Simulation summary

monoclinic titanium(IV) bromide (C2/c, No. 15), +2.4% biaxial strain in the (001) plane, other dimensions held by r²SCAN+D3(BJ) → average nearest-neighbor distance ⟨d_NN⟩ 2.416 Å, minimum first-shell distance around Ti 2.346 Å, longest Ti bond length in the first coordination shell 2.738 Å
tetragonal vanadyl molybdate (I4mm, No. 107), on the lattice of NbMoO5 by PBEsol → average nearest-neighbor distance ⟨d_NN⟩ 1.878 Å, average of the 5 shortest interatomic distances from the V site 1.885 Å
tetragonal Hg₄MgSeTe₄ (I-4, No. 82), +1.5% uniaxial strain along [110], other dimensions held by PBE → average nearest-neighbor distance ⟨d_NN⟩ 2.790 Å, minimum first-shell distance around Mg 2.826 Å, longest Mg bond length in the first coordination shell 2.833 Å
tetragonal TeMoO₆ (P4/mmm, No. 123), on the lattice of WMoO6 by PBE → average nearest-neighbor distance ⟨d_NN⟩ 1.909 Å, average of the 6 shortest interatomic distances from the Te site 1.918 Å
W2Ni3Co3 (Amm2), on the lattice of W2Rh3Co3 by PBEsol → average nearest-neighbor distance ⟨d_NN⟩ 2.588 Å, average of the 12 shortest interatomic distances from the Ni site 2.618 Å
WCSe, ultrathin sheet, +1.5% biaxial strain in its plane by PBEsol → average nearest-neighbor distance ⟨d_NN⟩ 2.038 Å, vertical height h between the lowest and highest atoms 3.988 Å, minimum first-shell distance around C 2.035 Å, longest C bond length in the first coordination shell 2.102 Å
orthorhombic TaCoAl₂ (Fmmm, No. 69), +1.6% uniaxial strain along [010], other dimensions held by PBEsol → average nearest-neighbor distance ⟨d_NN⟩ 2.672 Å, minimum first-shell distance around Al 2.672 Å, longest Al bond length in the first coordination shell 2.766 Å
WSSe, sheet by PBEsol → average nearest-neighbor distance ⟨d_NN⟩ 2.442 Å, vertical height h between the lowest and highest atoms 3.241 Å, lattice parameter a 3.206 Å, average of the 6 shortest interatomic distances from the W site 2.461 Å
tetragonal AgCd₂CCl (P4/mmm, No. 123), +0.75% shear strain between [100] and [001] by r2SCAN → average nearest-neighbor distance ⟨d_NN⟩ 2.432 Å, minimum first-shell distance around Ag 2.218 Å, longest Ag bond length in the first coordination shell 2.218 Å
Nb3VC2 (P3m1), +4.5% shear strain between [1-100] and [11-20] by PBE → average nearest-neighbor distance ⟨d_NN⟩ 2.115 Å, minimum first-shell distance around Nb 2.152 Å, longest Nb bond length in the first coordination shell 2.225 Å
Ni3Al (Fm-3m), on the lattice of Ni3Sn by PBE → average nearest-neighbor distance ⟨d_NN⟩ 2.571 Å, average of the 8 shortest interatomic distances from the Al site 2.571 Å
tetragonal Mg₂Mn₂N (P4/mmm, No. 123), +1.5% uniaxial strain along [100], other dimensions held by PBE (remark: not the ground state) → average nearest-neighbor distance ⟨d_NN⟩ 2.175 Å, minimum first-shell distance around Mn 1.829 Å, longest Mn bond length in the first coordination shell 3.096 Å
GaAlO3 (Cm), +2% biaxial strain in the (100) plane, other dimensions held by PBE → average nearest-neighbor distance ⟨d_NN⟩ 1.863 Å, minimum first-shell distance around O 1.812 Å, longest O bond length in the first coordination shell 2.164 Å
orthorhombic Ti₃GeO₈ (Cmmm, No. 65), +2.4% biaxial strain in the (010) plane, other dimensions held by PBE → average nearest-neighbor distance ⟨d_NN⟩ 1.966 Å, minimum first-shell distance around Ge 1.931 Å, longest Ge bond length in the first coordination shell 2.028 Å
orthorhombic Ga₂Al₂SbPAs₂ (Aem2, No. 39), -4.5% biaxial strain in the (010) plane, other dimensions held by r2SCAN → average nearest-neighbor distance ⟨d_NN⟩ 2.367 Å, minimum first-shell distance around Ga 2.362 Å, longest Ga bond length in the first coordination shell 2.526 Å
cubic Zn₄Se₃O (P-43m, No. 215), on the lattice of Zn4S3O by PBE → average nearest-neighbor distance ⟨d_NN⟩ 2.142 Å, average of the 4 shortest interatomic distances from the Se site 2.371 Å
tetragonal Ba₂ZrTiO₆ (P4/mmm, No. 123), +2.4% biaxial strain in the (001) plane, other dimensions held by PBEsol → average nearest-neighbor distance ⟨d_NN⟩ 2.214 Å, minimum first-shell distance around Zr 2.056 Å, longest Zr bond length in the first coordination shell 2.150 Å
WC-type tungsten mononitride, +3% biaxial strain in the (0001) plane, other dimensions held by PBEsol → average nearest-neighbor distance ⟨d_NN⟩ 2.222 Å, minimum first-shell distance around N 2.222 Å, longest N bond length in the first coordination shell 2.222 Å
TlRbAu2O4 (Amm2), on the lattice of CsRbAu2O4 by PBEsol → average nearest-neighbor distance ⟨d_NN⟩ 2.208 Å, average of the 6 shortest interatomic distances from the Tl site 3.002 Å
In2GaP3 (Imm2), -2.4% uniaxial strain along [001], other dimensions held by r2SCAN → average nearest-neighbor distance ⟨d_NN⟩ 2.409 Å, minimum first-shell distance around Ga 2.343 Å, longest Ga bond length in the first coordination shell 2.391 Å
hexagonal RbSn₂AsBr₂ (P-6m2, No. 187), +0.75% shear strain between [1-100] and [11-20] by PBEsol → average nearest-neighbor distance ⟨d_NN⟩ 3.107 Å, minimum first-shell distance around As 2.940 Å, longest As bond length in the first coordination shell 2.949 Å
monoclinic Hg₂SSe (Cm, No. 8), on the lattice of Cd2SSe by PBE → average nearest-neighbor distance ⟨d_NN⟩ 2.600 Å, average of the 4 shortest interatomic distances from the Hg site 2.628 Å
monoclinic TaNb₂N₃ (Cm, No. 8), -2.4% biaxial strain in the (001) plane, other dimensions held by r2SCAN → average nearest-neighbor distance ⟨d_NN⟩ 2.175 Å, minimum first-shell distance around Nb 2.172 Å, longest Nb bond length in the first coordination shell 2.242 Å
GaP (F-43m), on the lattice of InP by PBE → average nearest-neighbor distance ⟨d_NN⟩ 2.581 Å, average of the 4 shortest interatomic distances from the Ga site 2.581 Å